{"formula": "tetragonal MnSbSr", "sg": "P4/nmm", "case": "external pressure of 4.5 GPa", "xc": "r2SCAN", "transverse speed of sound in a polycrystal [km/s]": 2.425, "elastic Debye temperature [K]": 273.9}
{"formula": "tetragonal NiV2", "sg": "I4/mcm", "xc": "PET-OMat-S (machine-learned potential)", "shear modulus (Hill average) [GPa]": 68.84, "Young's modulus (Hill average) [GPa]": 184.5, "elastic constant C11 [GPa]": 274.1, "elastic constant C12 [GPa]": 167.4, "elastic constant C13 [GPa]": 123.6, "elastic constant C33 [GPa]": 356.2}
{"formula": "monoclinic HfS3Se3SnZr", "sg": "Cm", "xc": "rev-vdW-DF2", "energy of formation [eV per atom]": -1.13}
{"formula": "Au2In2Sb", "sg": "P-3m1", "case": "+2% biaxial strain in the (0001) plane", "xc": "PBEsol", "volume [Å³ per atom]": 23.7}
{"formula": "orthorhombic AuGeRhS4", "sg": "Imma", "case": "biaxial ε∥ = -2.25%, (100) plane", "xc": "PBEsol", "remark": "doubtful: two programs disagree under PBEsol", "energy relative to the unstrained cell [meV/atom]": 10.32}
{"formula": "tetragonal AgCu3Mo2Nb2", "sg": "P4mm", "case": "biaxial ε∥ = +1.6%, (001) plane", "xc": "PBEsol", "volume [Å³ per atom]": 15.2}
{"formula": "tetragonal N4Na2TiW", "sg": "I-4", "xc": "MACE-MPA-0 (machine-learned potential)", "energy of formation [eV per atom]": -0.83}
{"formula": "tetragonal Al3Ni4W", "sg": "I4/mmm", "xc": "EAM (force field)", "volume [Å³ per atom]": 13.7}
{"formula": "monoclinic ordered Mg0.2Cd0.4Hg0.4S", "sg": "C2/m", "xc": "r2SCAN", "density [g/cm³]": 6.650, "mean distance to the nearest neighbour [Å]": 2.678, "lattice constant a [Å]": 12.73, "lattice constant b [Å]": 3.825, "lattice constant c [Å]": 9.458, "β of the conventional cell [°]": 118.5}
{"formula": "trigonal Mo4Ti5", "sg": "P-3m1", "case": "biaxial ε∥ = -2.4%, (10-10) plane", "xc": "r2SCAN", "volume [Å³ per atom]": 15.7}
{"formula": "tetragonal GaHgMn2", "sg": "P4/mmm", "xc": "MS-B86bl", "density of states within about 0.2 eV of the Fermi level [states/eV per atom]": 0.620, "mean Fermi velocity [10⁵ m/s]": 3.929, "spin polarisation near the Fermi level [%]": -36.99, "largest spin moment on one atom [μB]": 3.170}
{"formula": "Hg3Zn3Se4Te2", "sg": "P3m1", "xc": "B3LYP", "remark": "doubtful: the k-mesh, or the interpolation on it, may be too coarse", "computed band gap [eV]": 0.39}
{"formula": "tetragonal P2ScZr", "sg": "P4/mmm", "xc": "PET-OMAD-S (machine-learned potential)", "volume [Å³ per atom]": 17.9}
{"formula": "rhombohedral ordered Ge0.8125Sn0.1875", "sg": "R3m", "xc": "WC", "density of states within about 0.4 eV of the Fermi level [states/eV per atom]": 0.059}
{"formula": "LiGa2PSe2", "sg": "I-4m2", "xc": "PBEsol", "energy of formation [eV per atom]": -0.71}
{"formula": "trigonal ordered Hf0.5Zr0.5SiC2", "sg": "P3m1", "case": "biaxial ε∥ = +3%, (0001) plane", "xc": "ωB97X", "computed band gap [eV]": 6.27}